Within our DFT code (r2SCAN), B-doped diamond (C) grown at 1500 °C with a dopant concentration of 10^19.3 cm⁻³ is found to have a log10 of the holes per cm³ of 18.20, a log10 of the solubility per cm³ of 20.04 and a supersaturation of -0.557 eV.
ordered Hg0.5Cd0.25Zn0.25S (P-4m2) was studied in r2SCAN+rVV10, where its density equals 6.18 g/cm³, its energy above competing phases equals 37 meV/atom and its cohesive energy equals 2.62 eV/atom.
Within VASP (PBEsol), Li-doped ZnSe (10^17.7 cm⁻³) grown at 1000 °C with an anion share of 1 is found to have a log10 of the holes per cm³ of 18.29, a log10 of the compensating charge per cm³ of 15.91 and a supersaturation of -1.09 eV.
zinc-doped GaP with a dopant concentration of 10^15.15 cm⁻³, annealed at 475 °C after growth at 475 °C, an anion share of 0.55 and a hydrogen partial pressure of 10^−1 bar was studied in VASP (PBEsol with hybrid band edges), where its log10 of the holes per cm³ equals 15.15 and its supersaturation equals -0.830 eV.
CsCl-type YMg was studied in r2SCAN, where its magnetic moment equals 0.0 μB per atom.
Within r2SCAN, the Rh-Pd-Al compound RhPdAl2 (Fm-3m) is found to have a volume of 14 Å³ per atom.
Within r2SCAN, SrPt3P (strontium platinum phosphide) (P4/nmm) is found to have a formation energy of -0.9 eV per atom.
ScTe5 (scandium telluride) (Fmm2) was studied in r2SCAN+rVV10, where its volume equals 35 Å³ per atom.
Within r2SCAN, Cs6Gd4O9 (P-3) is found to have a volume of 24 Å³ per atom.
Within VASP (PBEsol with hybrid band edges), ZnTe, doped with 10^18.9 cm⁻³ P and 10^17.5 cm⁻³ S, grown at 900 °C with anion share 0.5 (remark: in holes, at the solubility limit) is found to have a log10 of the doping limit per cm³ of 18.92.
Within r2SCAN+rVV10, CsSiHS (P21/m) is found to have a density of 3.17 g/cm³, an energy above competing phases of 25 meV/atom and a cohesive energy of 3.53 eV/atom.
Within r2SCAN+rVV10, LaTaO2F4 (I4/m) is found to have a volume of 14 Å³ per atom.
LiPO3 (R3c) was studied in r2SCAN, where its magnetic moment equals 0.0 μB per atom.
ordered BaZr0.5Ti0.5O3 (Fm-3m) was studied in r2SCAN+rVV10, where its formation energy equals -3.6 eV per atom.
B2AsP (I-42d) (gap: HSE06, wavelength: 589, thickness: 500) was studied in r2SCAN+rVV10 with independent particles and HSE06's gap, where its spread of the onset of absorption between polarisations equals 0.34 eV, its absorption coefficient at 589 nm equals 0.00 per μm, its limiting solar efficiency of a film 500 nm thick equals 0.4 % and its electronic permittivity by independent particles equals 8.56.
Zr2AlN (P63/mmc) was studied in r2SCAN+rVV10, where its volume equals 16 Å³ per atom.